Calculated properties

Formula & Case & Functional & Remark & Result \\
\hline
initially clean Ge(100)-p(2×2) (asymmetric dimers) with 6.3 Cl/nm² added & recoil ejection of Cl from the surface, kick along the outward normal to the Cl atom, which has 1 Cl-Ge bond to the surface and is outermost, 1.28 nm² cell at 0 K, one trajectory after a recoil of 4.026 eV & r²SCAN molecular dynamics & - & chlorine height increase Δh at 13.21 fs 0.58 Å; chlorine height increase Δh at 25.29 fs 1.02 Å; chlorine height increase Δh at 43.78 fs 1.54 Å; chlorine height increase Δh at 68.38 fs 2.05 Å; chlorine height increase Δh at 99.64 fs 2.54 Å \\
a-HfO$_2$ carrying 6.7 OH nm⁻², 5.0 nm⁻² of which were then replaced by Cl & recoil ejection of Cl from the surface, kick along the outward normal to the Cl atom, which has 3 Cl-Hf bonds to the surface and lies 2.01 Å below the highest atom, 1.19 nm² cell at 0 K, one trajectory after a recoil of 7.69 eV & r²SCAN molecular dynamics & the fragment may still share charge with the slab where its flight was stopped; a learned potential made the glass & chlorine height increase Δh at 8.38 fs 0.53 Å; chlorine height increase Δh at 17.32 fs 1.06 Å; chlorine height increase Δh at 26.32 fs 1.53 Å; chlorine height increase Δh at 36.82 fs 2.02 Å; chlorine height increase Δh at 48.82 fs 2.53 Å; chlorine height increase Δh at 62.32 fs 3.05 Å \\